First-principles data

With r2SCAN, we obtain for ZnBe4S2Se3 (Imm2) a static dielectric constant of 7.9.

Calculations on ZnTiN2 (I-42d) (+2.25% [001]/[100] shear strain) with PBEsol yield a static dielectric constant of 15.4.

Calculations on ZnAlGaO4 (Imma) with PBEsol yield a static dielectric constant of 10.1.

With PBEsol, we obtain for Al2AsSb (C222) (remark: doubtful) a static dielectric constant of 12.8.

Calculations on Mg5S3SeTe (Imm2) (+6.75% [100]/[010] shear strain) with PBEsol yield a static dielectric constant of 7.3.

With PBEsol, we obtain for LaSeF (P63mc) a static dielectric constant of 13.5.

With PBEsol, we obtain for ZrSi5C6 (R3) a static dielectric constant of 15.7.

With r2SCAN, we obtain for RbNa4CuO2Se (P4/mmm) (cell parameters taken from KNa4CuO2Se) a static dielectric constant of 7.7.